Relaxed structures from a DFT study of the etch step (*C)3SiH + H2O2(g) → (*C)2SiH(OH) + *C(OH) (H2O2 breaking the Si-C back bond) on 4H-SiC(0001), with one H on each top Si atom

They can include metastable forms, forms that only their symmetry keeps from distorting, and reference structures, such as a clean host or a free molecule. Many lattices were held, and may come from another functional. Learned potentials proposed many of the starting structures, and made any amorphous part.

A slab (48 C, 26 H, 2 O and 48 Si atoms), relaxed in r2SCAN+rVV10 with the first 36 atoms held:
124
Lattice="10.6518 0 0 -5.3259 9.2248 0 0 0 27.5" pbc="T T F"
H 0 0 6
H 5.326 0 6
H 2.663 1.537 6
H 7.989 1.537 6
H 0 3.075 6
H 5.326 3.075 6
H -2.663 4.612 6
H 2.663 4.612 6
H 0 6.15 6
H 5.326 6.15 6
H -2.663 7.687 6
H 2.663 7.687 6
C 0 0 7.098
C 5.326 0 7.098
C 2.663 1.537 7.098
C 7.989 1.537 7.098
C 0 3.075 7.098
C 5.326 3.075 7.098
C -2.663 4.612 7.098
C 2.663 4.612 7.098
C 0 6.15 7.098
C 5.326 6.15 7.098
C -2.663 7.687 7.098
C 2.663 7.687 7.098
Si 3.551 0 7.729
Si 8.877 0 7.729
Si 0.888 1.537 7.729
Si 6.214 1.537 7.729
Si -1.775 3.075 7.729
Si 3.551 3.075 7.729
Si 0.888 4.612 7.729
Si 6.213 4.612 7.729
Si -1.775 6.15 7.729
Si 3.551 6.15 7.729
Si -4.438 7.687 7.729
Si 0.888 7.687 7.729
C 3.551 0 9.615
C 8.877 0 9.615
C 0.888 1.537 9.615
C 6.214 1.537 9.615
C -1.775 3.075 9.615
C 3.551 3.075 9.615
C 0.888 4.612 9.615
C 6.214 4.612 9.615
C -1.775 6.15 9.615
C 3.551 6.15 9.615
C -4.438 7.687 9.615
C 0.888 7.687 9.615
Si 0 0 10.244
Si 5.326 0 10.244
Si 2.663 1.537 10.243
Si 7.989 1.537 10.243
Si 0 3.075 10.243
Si 5.326 3.075 10.244
Si -2.663 4.612 10.244
Si 2.663 4.612 10.244
Si 0 6.15 10.244
Si 5.326 6.15 10.243
Si -2.663 7.687 10.243
Si 2.663 7.687 10.244
C 0 -0.001 12.125
C 5.326 0 12.126
C 2.663 1.537 12.126
C 7.989 1.537 12.125
C 0 3.075 12.125
C 5.326 3.075 12.126
C -2.663 4.612 12.126
C 2.663 4.612 12.126
C 0 6.15 12.126
C 5.326 6.15 12.125
C -2.663 7.687 12.125
C 2.663 7.687 12.126
Si 1.776 0 12.76
Si 7.101 -0.001 12.76
Si -0.888 1.537 12.758
Si 4.439 1.537 12.761
Si 1.776 3.075 12.76
Si 7.101 3.074 12.759
Si -0.887 4.612 12.76
Si 4.439 4.612 12.761
Si 1.776 6.149 12.762
Si -3.551 6.15 12.758
Si -0.888 7.687 12.76
Si 4.438 7.687 12.761
C -0.888 1.536 14.648
C -3.551 6.15 14.648
C 1.776 -0.001 14.653
C 7.101 -0.001 14.651
C 4.439 1.537 14.653
C 1.777 3.074 14.65
C 7.101 3.074 14.651
C -0.887 4.612 14.654
C 4.439 4.612 14.653
C 1.776 6.149 14.653
C -0.887 7.687 14.651
C 4.438 7.687 14.652
Si 0 0 15.268
Si 5.326 0 15.272
Si 2.664 1.537 15.271
Si 7.989 1.536 15.267
Si 0.002 3.072 15.261
Si 5.326 3.075 15.273
Si 2.663 4.612 15.273
Si 7.987 4.613 15.261
Si 5.326 6.149 15.27
Si 0.001 6.151 15.27
Si -2.662 7.686 15.267
Si 2.663 7.687 15.272
H -0.003 0.006 16.759
H 2.662 1.538 16.761
H 7.993 1.534 16.757
H 0.013 3.066 16.752
H 5.33 3.075 16.762
H 2.662 4.61 16.762
H 7.975 4.618 16.752
H -0.003 6.153 16.76
H 5.331 6.15 16.76
H -2.661 7.679 16.758
H 2.663 7.689 16.761
H 0 9.223 16.761
H -1.164 2.681 18.386
H -1.571 5.022 18.464
O -1.734 3.213 18.962
O -0.983 4.456 18.986

A slab (48 C, 26 H, 2 O and 48 Si atoms), relaxed in r2SCAN+rVV10 with the first 36 atoms held:
124
Lattice="10.6518 0 0 -5.3259 9.2248 0 0 0 27.5" pbc="T T F"
H 0 0 6
H 5.326 0 6
H 2.663 1.537 6
H 7.989 1.537 6
H 0 3.075 6
H 5.326 3.075 6
H -2.663 4.612 6
H 2.663 4.612 6
H 0 6.15 6
H 5.326 6.15 6
H -2.663 7.687 6
H 2.663 7.687 6
C 0 0 7.098
C 5.326 0 7.098
C 2.663 1.537 7.098
C 7.989 1.537 7.098
C 0 3.075 7.098
C 5.326 3.075 7.098
C -2.663 4.612 7.098
C 2.663 4.612 7.098
C 0 6.15 7.098
C 5.326 6.15 7.098
C -2.663 7.687 7.098
C 2.663 7.687 7.098
Si 3.551 0 7.729
Si 8.877 0 7.729
Si 0.888 1.537 7.729
Si 6.214 1.537 7.729
Si -1.775 3.075 7.729
Si 3.551 3.075 7.729
Si 0.888 4.612 7.729
Si 6.213 4.612 7.729
Si -1.775 6.15 7.729
Si 3.551 6.15 7.729
Si -4.438 7.687 7.729
Si 0.888 7.687 7.729
C 8.875 0.009 9.614
C 0.887 1.542 9.609
C 6.213 1.536 9.616
C -1.778 3.08 9.625
C 3.555 3.073 9.611
C 0.887 4.613 9.61
C 6.218 4.613 9.623
C -1.778 6.145 9.625
C 3.555 6.153 9.611
C -4.438 7.689 9.616
C 0.887 7.682 9.61
C -1.776 9.216 9.614
Si 0.001 0.007 10.237
Si 2.664 1.531 10.228
Si 0 3.078 10.243
Si 5.33 3.074 10.25
Si 2.664 4.613 10.226
Si -0.001 6.146 10.244
Si 2.663 7.693 10.23
Si 0.001 9.218 10.237
Si 7.985 1.546 10.256
Si 7.987 4.612 10.273
Si 5.331 6.151 10.25
Si -2.667 7.679 10.256
C 0.002 0.012 12.113
C 2.665 1.524 12.097
C 7.981 1.556 12.149
C 0.004 3.082 12.131
C 5.326 3.075 12.131
C 2.661 4.614 12.094
C 0.001 6.143 12.134
C 5.328 6.151 12.133
C -2.67 7.671 12.149
C 2.663 7.7 12.1
C 0.003 9.214 12.112
C 7.982 4.612 12.189
Si 4.437 1.523 12.733
Si 1.799 3.065 12.72
Si 4.424 4.614 12.745
Si 1.795 6.16 12.724
Si 4.436 7.702 12.734
Si 7.102 0.008 12.756
Si -0.888 1.543 12.759
Si 7.083 3.086 12.837
Si -0.893 4.609 12.779
Si 7.087 6.14 12.836
Si -0.889 7.684 12.759
Si -3.551 9.219 12.754
C 7.105 0.019 14.647
C 4.429 1.488 14.595
C 1.875 3.034 14.594
C 4.395 4.617 14.613
C 1.86 6.19 14.603
C 4.427 7.737 14.596
C -3.551 9.212 14.645
C -0.879 1.564 14.653
C 7.017 3.059 14.741
C -0.592 4.608 14.69
C 7.028 6.172 14.74
C -0.883 7.672 14.654
Si 2.701 1.494 15.235
Si 0.172 2.991 15.229
Si 2.666 4.612 15.227
Si 0.15 6.235 15.226
Si 2.697 7.732 15.238
Si 0.002 0.001 15.25
Si 5.332 0.006 15.251
Si 7.985 1.563 15.296
Si 5.222 3.04 15.282
Si 5.226 6.188 15.283
Si -2.669 7.675 15.296
O -1.624 4.535 15.738
Si 7.279 4.622 15.797
H 5.855 4.611 16.311
H -1.257 4.687 16.633
H 5.319 0.021 16.742
H 2.694 1.526 16.726
H 5.017 2.846 16.747
H 0.185 3.035 16.722
H 2.607 4.608 16.717
H 0.123 6.168 16.723
H 5.028 6.387 16.749
H 2.693 7.702 16.729
H 5.315 9.207 16.741
H 8.033 1.498 16.784
H -2.621 7.742 16.784
O 7.685 4.707 17.452
H 6.928 4.744 18.039
